| crystal | symmetry | case | method | remark | net spin moment [μB per atom] |
|---|---|---|---|---|---|
| CaIrPtO6 | P312 | - | PBEsol | - | 0.32 |
| Sr2Mn2OTe2F2 | I4/mmm | -1.5% uniaxial strain along [110] | LDA+U | - | 0.00 |
| tetragonal KTiF2BrCl | No. 139 | - | r²SCAN+SOC | - | 0.17 |
| tetragonal CuAgCoBr4 | No. 82 | +3% uniaxial strain along [110], other dimensions held | r²SCAN+rVV10 | - | 0.43 |
| monoclinic SrGdO4 | No. 8 | on the lattice of SrLaO4 | PBEsol+SOC | doubtful: the cells may be in different spin or electronic states, so their differences needn't come from the stated change | 0.99 |
| trigonal Pb2NiF6 | No. 147 | - | r²SCAN+rVV10 | - | 0.22 |
| Na2LiMoF6 | Fm-3m | - | MS0 | - | 0.30 |
| TiTa2V3N6 | P3m1 | on the lattice of TiTa2Nb3N6 | r²SCAN+D3(BJ) | - | 0.08 |